compound & case & functional & remark & log10 of the net rate per site in s⁻¹ at 150 °C, ignoring competing reactions & log10 of the net rate per site in s⁻¹ at 250 °C, ignoring competing reactions & log10 of the net rate per site in s⁻¹ at 350 °C, ignoring competing reactions \\
\hline
OH-terminated amorphous SiO$_{2}$ (4.1 OH nm⁻²) & reaction O-H* + Mo(MeCp)(CO)2(NO) → O-Mo(CO)2(NO)* + MeCpH (Mo(MeCp)(CO)2(NO) = dicarbonyl(methylcyclopentadienyl)(nitrosyl)molybdenum) at a full inhibitor layer of (dimethylamino)trimethylsilane (bound by SiMe3(NMe2) + H* → SiC3H9* + C2H7N; 2.8 per nm²), less one molecule per cell,, 1.45 nm² supercell, gas pressure 10 Pa & transition-state theory on r2SCAN+rVV10 & not checked against measurements; from a constrained structure, not a true saddle; includes a rearrangement of the surface; one patch of a glass that a learned potential made; the slab has a lower form; with estimated vibrations & -7.7 & -6.4 & -5.6 \\